reduced-density amorphous InGaZnO4 (ρ = 5.53 g cm⁻³), O atom (bonded to 1 In, 1 Ga and 1 Zn; 3.42 Å from the defect) at interstitial H (charge +1; as a hydroxyl; nearest metals Zn at 2.4 Å, Ga at 2.7 Å, Zn at 2.8 Å, Ga at 2.8 Å and Zn at 2.9 Å); HSE06 on r2SCAN geometries (remark: such values missed their lab check; a learned potential made the glass; the sign means little, as η is near 1); C_Q (e²qQ/h) of ¹⁷O: 4.96 MHz
amorphous In-Ga-Zn oxide (In:Ga:Zn = 10:1:1), O atom (bonded to 3 In and 1 Ga; 3.99 Å from the defect) at an O vacancy with one H 2.1 Å away (charge -1; as H on metal; the missing O was bonded to 3 In and 1 Zn; the metals nearest to the vacant site are In at 1.6 Å, In at 1.8 Å, Zn at 2.4 Å, In at 2.8 Å and In at 3.5 Å); HSE06 on r2SCAN geometries (remark: such values missed their lab check; a learned potential made the glass; it may ionize in a larger cell; metals trap two of the electrons, and in HSE06 such forms are almost never as stable as charge +1); C_Q (e²qQ/h) of ¹⁷O: -2.64 MHz
Ga-Zn-O in the amorphous phase (Ga:Zn at. ratio 5:1), O atom (bonded to 3 Ga; 3.94 Å from the defect) at an O vacancy holding one H (charge -1; as H on metal; the missing O was bonded to 3 Ga; nearest metals Ga at 1.6 Å, Ga at 1.7 Å, Ga at 2.2 Å, Ga at 3.2 Å and Ga at 3.3 Å); HSE06 on r2SCAN geometries (remark: such values missed their lab check; a learned potential made the glass; metals trap two of the electrons); C_Q (e²qQ/h) of ¹⁷O: 6.19 MHz
amorphous In-Ga oxide (In:Ga = 3:1), O atom (bonded to 2 In and 1 Ga; 2.92 Å from the defect) at an O vacancy (charge 0; the missing O was bonded to 4 In; nearest metals In at 1.8 Å, In at 2.0 Å, In at 2.4 Å, In at 2.6 Å and In at 3.3 Å); HSE06 on r2SCAN geometries (remark: such values missed their lab check; a learned potential made the glass; it may ionize in a larger cell); C_Q (e²qQ/h) of ¹⁷O: 4.51 MHz
amorphous indium gallium zinc oxide with an atomic ratio of In:Ga:Zn = 2:1:2, O atom (bonded to 2 In and 2 Zn; 3.55 Å from the defect) at an O vacancy with one H 2.1 Å away (charge -1; as H on metal; the missing O was bonded to 3 In and 1 Zn; the metals nearest to the vacant site are Zn at 1.7 Å, In at 1.7 Å, In at 2.1 Å, In at 2.6 Å and Zn at 3.6 Å); r2SCAN meta-GGA (remark: such values missed their lab check; a learned potential made the glass; it may ionize in a larger cell; metals trap two of the electrons, and in HSE06 such forms are almost never as stable as charge +1); C_Q (e²qQ/h) of ¹⁷O: 1.45 MHz; EFG asymmetry parameter η: 0.58
amorphous Ga-Zn oxide (Ga:Zn = 1:5), O atom (bonded to 4 Zn; 2.54 Å from the defect) at interstitial H (charge +1; as a hydroxyl; nearest metals Zn at 2.4 Å, Zn at 2.4 Å, Zn at 2.5 Å, Zn at 2.5 Å and Zn at 2.7 Å); r2SCAN meta-GGA (remark: such values missed their lab check; a learned potential made the glass); C_Q (e²qQ/h) of ¹⁷O: -2.11 MHz; EFG asymmetry parameter η: 0.40
amorphous Ga-Zn oxide (Ga:Zn = 1:2), O atom (bonded to 1 Ga and 3 Zn at 1.84 to 2.09 Å) (the lower in coupling of 2 such), defect-free, quenched sample 3; HSE06 on r2SCAN geometries (remark: such values missed their lab check; a learned potential made the glass; the sign means little, as η is near 1); C_Q (e²qQ/h) of ¹⁷O: 2.22 MHz
amorphous indium gallium zinc oxide with an atomic ratio of In:Ga:Zn = 1:3:6, O atom (bonded to 2 Ga and 2 Zn; 3.09 Å from the defect) at interstitial H (charge -1; as H on metal; nearest metals Zn at 1.7 Å, Ga at 1.7 Å, Zn at 2.5 Å, Zn at 2.9 Å and Zn at 3.1 Å); r2SCAN meta-GGA (remark: such values missed their lab check; a learned potential made the glass; usually not the lowest form at this charge); C_Q (e²qQ/h) of ¹⁷O: -3.37 MHz; EFG asymmetry parameter η: 0.89
In-Zn-O in the amorphous phase (In:Zn at. ratio 1:2), O atom (bonded to 2 In and 2 Zn; 3.29 Å from the defect) at interstitial H (charge +1; as a hydroxyl; nearest metals Zn at 2.4 Å, Zn at 2.5 Å, In at 2.7 Å, In at 2.7 Å and Zn at 3.0 Å); r2SCAN meta-GGA (remark: such values missed their lab check; a learned potential made the glass); C_Q (e²qQ/h) of ¹⁷O: -1.79 MHz; EFG asymmetry parameter η: 0.39
amorphous indium gallium zinc oxide with an atomic ratio of In:Ga:Zn = 1:2:1, O atom (bonded to 2 Ga and 1 Zn; 3.45 Å from the defect) at an O vacancy (charge +2; the missing O was bonded to 1 In, 1 Ga and 2 Zn; nearest metals Ga at 2.5 Å, In at 2.6 Å, Zn at 2.6 Å, Zn at 3.4 Å and Ga at 3.5 Å); HSE06 on r2SCAN geometries (remark: such values missed their lab check; a learned potential made the glass); C_Q (e²qQ/h) of ¹⁷O: 5.30 MHz
amorphous indium gallium zinc oxide with an atomic ratio of In:Ga:Zn = 4:1:1, O atom (bonded to 1 In, 1 Ga and 1 Zn at 1.82 to 2.10 Å), defect-free, quenched sample 5; r2SCAN meta-GGA (remark: such values missed their lab check; a learned potential made the glass); C_Q (e²qQ/h) of ¹⁷O: 4.69 MHz; EFG asymmetry parameter η: 0.48
amorphous In-Zn oxide (In:Zn = 1:1), O atom (bonded to 4 In; 3.10 Å from the defect) at an O vacancy holding one H (charge -1; as H on metal; the missing O was bonded to 3 In; nearest metals In at 2.1 Å, In at 2.2 Å, In at 2.3 Å, Zn at 3.1 Å and Zn at 3.2 Å); r2SCAN meta-GGA (remark: such values missed their lab check; a learned potential made the glass; it may ionize in a larger cell; metals trap two of the electrons, and in HSE06 such forms are almost never as stable as charge +1); C_Q (e²qQ/h) of ¹⁷O: -4.15 MHz; EFG asymmetry parameter η: 0.79
In-Ga-O in the amorphous phase (In:Ga at. ratio 1:5), O atom (bonded to 1 In and 3 Ga at 1.86 to 2.40 Å), defect-free, quenched sample 7; HSE06 on r2SCAN geometries (remark: such values missed their lab check; a learned potential made the glass; the sign means little, as η is near 1); C_Q (e²qQ/h) of ¹⁷O: 2.56 MHz
Ga-Zn-O in the amorphous phase (Ga:Zn at. ratio 2:1), O atom (bonded to 2 Ga; 3.50 Å from the defect) at an O vacancy (charge 0; the missing O was bonded to 2 Ga and 1 Zn; nearest metals Ga at 1.2 Å, Ga at 1.5 Å, Zn at 2.7 Å, Ga at 3.5 Å and Zn at 3.6 Å); LAK on r2SCAN geometries (remark: such values missed their lab check; a learned potential made the glass; includes a lasting rearrangement of the glass); C_Q (e²qQ/h) of ¹⁷O: -4.80 MHz
amorphous indium gallium zinc oxide with an atomic ratio of In:Ga:Zn = 1:4:1, O atom (bonded to 1 In and 2 Ga; 2.39 Å from the defect) at an O vacancy holding one H (charge -1; as H on metal; the missing O was bonded to 2 Ga and 1 Zn; nearest metals Ga at 1.3 Å, Ga at 1.7 Å, Zn at 2.1 Å, Ga at 3.0 Å and Ga at 3.5 Å); HSE06 on r2SCAN geometries (remark: such values missed their lab check; a learned potential made the glass; metals trap two of the electrons, and in HSE06 such forms are almost never as stable as charge +1); C_Q (e²qQ/h) of ¹⁷O: 6.04 MHz
amorphous indium gallium zinc oxide with an atomic ratio of In:Ga:Zn = 3:1:1, O atom (bonded to 2 In and 2 Ga; 2.52 Å from the defect) at an O vacancy holding two H (charge 0; as two H on metals; the missing O was bonded to 1 In and 2 Ga; nearest metals Ga at 2.0 Å, Ga at 2.2 Å, In at 2.7 Å, In at 3.4 Å and In at 3.6 Å); HSE06 on r2SCAN geometries (remark: such values missed their lab check; a learned potential made the glass; the sign means little, as η is near 1); C_Q (e²qQ/h) of ¹⁷O: 2.70 MHz